Computed values

formula  space group  case  theory  result  measured
CaB2C2  #127  -  GGA-PBEsol  modulus of rigidity 94 GPa; Young's modulus 230 GPa  -
LaIr3 intermetallic  #166  -  r²SCAN  bulk modulus 197 GPa  -
ThPaC2  R-3m  -  r2SCAN+rVV10  volume per atom 17.7 A^3/atom  -
Al16GeSb15  #217  -  revTPSS  net magnetic moment μ 0.00 μB per atom  -
Ba2Si3O8  #4  -  an estimate of Ce³⁺'s light (r2SCAN+U ΔSCF and a learned potential's force constants)  estimated Ce³⁺ Stokes shift 0.21 eV; estimated bandwidth of each component of the Ce³⁺ emission doublet at 300 K 183 meV  -
V3Ni10Cu5Pb2 intermetallic  #25  -  r²SCAN  ΔHf -0.08 eV/atom  -
lutetium tungsten oxide LuWO4  #13  (11-1) surface plane  r2SCAN+U+rVV10  E_vac − E_VBM 5.11 eV  -
Mg3BN3  #123  -  HSE  theoretical smallest direct band-gap energy Eg,dir 1.54 eV  -
B2 PdAl  Pm-3m  -  r²SCAN  crystallographic density Dx 7.80 g/cc; formation energy ΔEcp relative to the most competing phases 35 meV atom⁻¹; cohesion energy 4.74 eV/atom; density of states at the Fermi level 0.30 per eV per atom  density 7.812 g/cm³ (cubic, phase stable above 1128 K, X-ray)
Sr6Ca2As2Te5  #166  neutral vacant tellurium site  r2SCAN+rVV10  net moment change per monovacancy (ΔM_vac) 0.00 μ_B  -
Sb(BF4)F4  Cmcm  -  rev-vdW-DF2  net magnetic moment μ 0.00 μB per atom  -
WO3  I-42d  -  HSEsol  ΔHf -2.15 eV/atom  WO3 (monoclinic, P21/c): formation enthalpy -842.7 kJ/mol, or -2.184 eV/atom (298 K)